Crystal  Space group  Case  Theory  Remark  Electron effective mass m* [m_e]
orthorhombic Al₃P₂As  C222, orthorhombic  -  GGA-PBEsol  -  0.30
tetragonal Sr₂ZrTiO₆  P4/mmm, tetragonal  at 15 GPa  DFT-LDA  -  0.50
wurtzite-stannite MgCu₂SiSe₄  -  uniaxial strain ∥ [100]: -4.5%  GGA-PBEsol  -  0.12
monoclinic In₂GaAlS₅O  Cm, monoclinic  uniaxial strain ∥ [010]: -2.4%  r²SCAN  -  0.20
orthorhombic Ga₂Al₂P₃As  Amm2, orthorhombic  sheared by +1.8% between the [001] and [010] axes  SCAN  doubtful: the result may have an error that comes from the set-up or the analysis  0.30
trigonal CaCd₂P₂  P3̄m1, trigonal  at 1.5 GPa  GGA-PBE  -  0.11
TlCu2TaS4  Ama2  +1.2% biaxial strain in the (001) plane  GGA-PBEsol  doubtful  0.81
orthorhombic CsAgP₂S₆  Imm2, orthorhombic  -  GGA-PBEsol  doubtful  1.01
ZnCd2WN4  Pc  -0.75% biaxial strain in the (001) plane  r²SCAN  -  0.77
rhombohedral YLuO₃  R32, rhombohedral  -  GGA-PBEsol  -  0.43
monoclinic MgZnW₂O₈  P2, monoclinic  ε_biax = +1% in the (001) plane  r²SCAN  -  1.69
Ga5PAs4  R3m  -  r2SCAN+D3(BJ)  -  0.05
tetragonal AlSiGeTaO₈  I4̄m2, tetragonal  -  GLLB-SC  -  1.24
trigonal Ca₆Bi₃Br₂Cl  P31m, trigonal  -  PBE+D3(BJ)  -  0.23
trigonal CsTlCl₂  P3̄m1, trigonal  -  GGA-PBEsol  -  0.41
Li8TiO6  R-3  -  DFT-LDA  doubtful  3.44